First-principles data

According to CCSD(T)//ωB97X-D3(BJ), F atom loss from gaseous TaOF₂ to form TaOF (remark: not checked against measurements) has a bond dissociation energy at 0 K of 6.64 eV.
At the optB88-vdW//rev-vdW-DF2 level, SiH on the Si-terminated (111) surface of C54-phase TiSi₂ (remark: the same calculation in rev-vdW-DF2 missed its lab check) shows a formation energy (against SiH4(g) and H2(g)) of 0.01 eV.